Simulation summary

ZrSnS4 [C2/m], sheet, 1 layer / r2SCAN+D3(BJ) / average electron effective mass 0.89 m0
In₂Se₂S₃ [#12] / rev-vdW-DF2 / average electron effective mass 0.21 m0
CdTiTeO₆ [#149] / HSEsol / average electron effective mass 0.47 m0
sodium strontium tantalum oxide NaSr₄Ta₃O₁₂ [#229] / DFT (r2SCAN) / average electron effective mass 0.77 m0
molybdenum telluride MoTe₂ [#187] / rVV10 / average electron effective mass 0.61 m0
ordered InTe₀.₅Se₀.₅ [#10] / r2SCAN+rVV10 / average electron effective mass 0.12 m0
Pb₈SeS₅Te₂ [#42] / vdW-DF-cx / average electron effective mass 0.19 m0
ordered Cd₀.₈Hg₀.₂S [#44] / DFT (r2SCAN) / average electron effective mass 0.12 m0
Cd₈Mg₂SeSTe₈ [#1] / DFT-PBEsol / average electron effective mass 0.08 m0
gold iodide AuI [#12], two-dimensional structure, 4 layers / MS0 / average electron effective mass 1.08 m0
ordered In₀.₄Al₀.₆As [#8] / r2SCAN+rVV10 / average electron effective mass 0.09 m0
potassium iridium telluride KIrTe₂ [#12] / DFT-PBEsol (remark: doubtful) / average electron effective mass 0.23 m0